Compound, System, Theory, Remark, Result
amorphous SiO₂ with 4.1 OH per 100 Å² of surface, "reaction O-H* + Hf(NMe2)4 → O-Hf(NMe2)3* + HNMe2 (Hf(NMe2)4 = tetrakis(dimethylamido)hafnium) at a full inhibitor layer of bis(dimethylamino)dimethylsilane (bound by SiMe2(NMe2)2 + H* → SiC4H12N* + C2H7N; 2.1 per nm²), less one molecule per cell,, 1.45 nm² cell, gas at 10 Pa", transition-state theory on r2SCAN+rVV10, "not checked against measurements; from a constrained structure, not a true saddle; one patch of a glass that a learned potential made; the reference layer relaxed to a lower form; the slab has a lower form; with estimated vibrations", "Arrhenius parameter Ea for the rate constant from the adsorbed state at 250 °C 0.13 eV; log10 of the attempt frequency for reaction from the adsorbed state in s⁻¹ at 250 °C 9.9; log10 of the surface reaction rate constant relative to the adsorbed state, k in s⁻¹, T = 250 °C 8.7; log10(k_rev/s⁻¹) at 250 °C 0.7; log10 of the reaction probability per impingement at T = 250 °C -4.2"
clean TiN(100) surface, "reaction MoOCl4 → MoOCl3* + Cl* at a full inhibitor layer of aniline (bound by aniline → C6H6N* + ½ H2; 4.5 per nm²), less one molecule per cell,, 1.78 nm² cell, gas at 10 Pa", transition-state theory on optB88-vdW//r2SCAN+rVV10, not checked against measurements; with estimated vibrations, "Arrhenius parameter Ea for the rate constant from the adsorbed state at 400 °C 0.72 eV; log10 of the surface reaction rate constant relative to the adsorbed state, k in s⁻¹, T = 400 °C 7.8; log10(k_rev/s⁻¹) at 400 °C 11.5; log10(r_fwd / s⁻¹) per site at 400 °C, reverse reaction neglected 4.1"
pristine Mo(110), "reaction SiMe2(NMe2)2 → C6H17N2Si* + H* (by C-H scission; SiMe2(NMe2)2 = bis(dimethylamino)dimethylsilane), 1.12 nm² cell, gas at 10 Pa", transition-state theory on r2SCAN+rVV10, this method missed its lab check on sticking probabilities; crowded by its periodic images; with estimated vibrations, "Arrhenius parameter Ea for the rate constant from the adsorbed state at 250 °C 0.27 eV; log10 of the attempt frequency for reaction from the adsorbed state in s⁻¹ at 250 °C 13.2; log10 of the surface reaction rate constant relative to the adsorbed state, k in s⁻¹, T = 250 °C 10.6"
β-Si3N4(0001) with 6.0 Cl and 6.0 NH per nm², "reaction Mo(CO)6 → Mo(CO)5* + CO, 1.50 nm² cell, gas at 10 Pa", transition-state theory on r2SCAN+rVV10, this method missed its lab check on sticking probabilities, "Arrhenius parameter Ea for the rate constant from the adsorbed state at 250 °C 1.55 eV; log10 of the attempt frequency for reaction from the adsorbed state in s⁻¹ at 250 °C 13.5; log10 of the surface reaction rate constant relative to the adsorbed state, k in s⁻¹, T = 250 °C -1.5; log10(k_rev/s⁻¹) at 250 °C 8.5; log10 of the reaction probability per impingement at T = 250 °C -15.4"